| formula | system | theory | remark | aluminum-27 nuclear quadrupole coupling eQV_zz/h [MHz] |
|---|---|---|---|---|
| sapphire (Al2O3) | Ta interstitial defect (Ta(i)), charge +1, spin 1, about S6 symmetry, nucleus: Al with 6 O at 1.82 to 2.01 Å, 2.87 Å from the atom with the most spin, mean of 6 alike | PBEsol on HSE06 geometries | the sign means little, as η is near 1 | 3.13 |